Q: What does PBE+U give for MnKRbO2 in C2/c, No. 15?
A: The maximum spin magnetic moment on a single atom is 4.460 μB.

Q: What does LDA give for Ni4CaO8 in R-3m, No. 166 (-1.2% equibiaxial strain in (0001))?
A: The maximum spin magnetic moment on a single atom is 1.219 μB.

Task: estimate the r²SCAN result for MnKRb2O3 in C2/m, No. 12.
Answer: maximum spin magnetic moment on a single atom 3.530 μB

Task: estimate the r²SCAN result for Ti2FeMnO6 in R3, No. 146 (at p = 1.5 GPa).
Answer: maximum spin magnetic moment on a single atom 3.981 μB

Task: estimate the r²SCAN result for Fe2ZrC in Fm-3m, No. 225 (cell parameters taken from TiFe2C).
Answer: maximum spin magnetic moment on a single atom 0.030 μB

Q: What does GGA-PBEsol give for Cr2AlVSe6 in R3?
A: The maximum spin magnetic moment on a single atom is 2.924 μB.

Q: What does GGA-PBEsol give for SnFeBa2O6 in P4/mmm, No. 123?
A: The maximum spin magnetic moment on a single atom is 2.906 μB.

Q: What does mBJ give for WSnCo2O7 in Cm, No. 8?
A: The maximum spin magnetic moment on a single atom is 2.774 μB.

Task: estimate the r²SCAN result for Mo2F5 in C2/c, No. 15 (cell parameters taken from Cr2F5).
Answer: maximum spin magnetic moment on a single atom 2.068 μB

Q: What does HSE give for VWS2Te2 in P3m1, No. 156?
A: The maximum spin magnetic moment on a single atom is 1.072 μB.

Q: What does GGA-PBE give for Fe2LaBSi in Cmcm, No. 63?
A: The maximum spin magnetic moment on a single atom is 1.260 μB.

Task: estimate the MS2 result for MnNaH3 in Pm-3m, No. 221 (remark: not the ground state).
Answer: maximum spin magnetic moment on a single atom 3.981 μB